First-principles data

* beta-trisilicon tetranitride (space group P6$_3$/m), interstitial iron atom (Fe$_{\mathrm{i}}$), charge 0, spin 1, about S6 symmetry, nucleus: N with 3 Si at 1.73 Å, 4.44 Å from the atom with the most spin, mean of 6 alike: DFT-HSE06 smallest-magnitude principal value of the ¹⁴N hyperfine tensor -0.43 MHz, principal component of A(¹⁴N) with the second-largest magnitude -0.59 MHz, ¹⁴N hyperfine A-tensor eigenvalue with the largest absolute value -0.61 MHz, core-polarization contribution to the ¹⁴N isotropic hyperfine coupling constant 0.00 MHz
* sinoite (disilicon dinitride oxide), phosphorus-on-silicon substitution (P$_{\mathrm{Si}}$), charge 0, spin 1/2, about C1 symmetry, nucleus: N with 2 Si at 1.71 Å and 1 P at 1.81 Å, 1.81 Å from the atom with the most spin: DFT-HSE06 (remark: this charge is never the stable one) smallest-magnitude principal value of the ¹⁴N hyperfine tensor 70.2 MHz, principal component of A(¹⁴N) with the second-largest magnitude 70.7 MHz, ¹⁴N hyperfine A-tensor eigenvalue with the largest absolute value 100 MHz, core-polarization contribution to the ¹⁴N isotropic hyperfine coupling constant -8.71 MHz